PBEsol gives the InAl₃P₃Sb(112̄0) surface (R3m) (8.1 Å slab) an E_vac − E_VBM of 5.21 eV. PBEsol predicts that Te substituting for Se (site 2 of 3) in a sheet of Mo2SSe3 (1 in 18) (remark: doubtful) has an E_vac − E_VBM of 5.66 eV. TASK predicts that the (100) surface of KLi2Sb (Pmmn) (14.2 Å film) has an E_vac − E_VBM of 3.69 eV. HSE06 gives the RbKMgH₄(100) surface (I4mm) (4.1 Å slab) an E_vac − E_VBM of 4.17 eV. HISS+SOC gives the (010) surface of InAl2Sb3 (Cc) (20.0 Å film) an E_vac − E_VBM of 5.14 eV. r2SCAN predicts that a slab model of the (100) surface of AgZn₂GaS₄ (thickness ≈ 11 Å, indexed as {110} in the underlying tetragonal cell, Se substituted for the outermost S) has an E_vac − E_VBM of 5.99 eV. PBEsol predicts that the InAl₃PAs₃(112̄0) surface (P3m1) (6.1 Å slab) has an E_vac − E_VBM of 5.43 eV. HSE06 predicts that the CdZn₄S₅(010) surface (Imm2) (9.6 Å slab) has an E_vac − E_VBM of 6.61 eV. LDA gives a (010) film of TlF (about 9 Å thick) an E_vac − E_VBM of 5.76 eV. HSE06 gives the CdS(100) surface (P4₂/mnm) (10.6 Å slab) an E_vac − E_VBM of 6.54 eV. When CdS (phase not stated) is measured, the ionisation energy is 7.26 eV (photothreshold). PBEsol predicts that the SnGe₂(001) surface (C2/m) (H-terminated 8.2 Å slab) has an E_vac − E_VBM of 4.23 eV. r2SCAN gives a slab model of the (110) surface of Tl₅BiTe₄ (film thickness ~9 Å, plane indexed on the ordered lattice, In replacing the outermost Tl atoms) an E_vac − E_VBM of 4.56 eV.